With vdW-DF-cx, we obtain for Nb_W in a sheet of WSeTe (site fraction 1/12) (remark: doubtful: it includes the strain energy of another functional's geometry) a substitutional energy of -1.19 eV.
Calculations on In_Zn (next to 4 S) in ordered Cd0.5Zn0.5S0.5Se0.5 (space group P3m1) (dopant: In, 25%) with PBE+D3 yield a calculated energy separation between the highest filled and lowest empty states of 0.000 eV.
Calculations on Y3Al2InN6 (yttrium aluminum indium nitride) (space group P3m1) with PBEsol yield a m_e* of 0.22 m₀.
With r2SCAN, we obtain for the (110) surface of stishovite (SiO2) (space group P42/mnm) (14.8 Å film) an E_vac − E_VBM of 8.24 eV. In experiments on SiO2 (amorphous), the ionisation energy is 9.4 eV.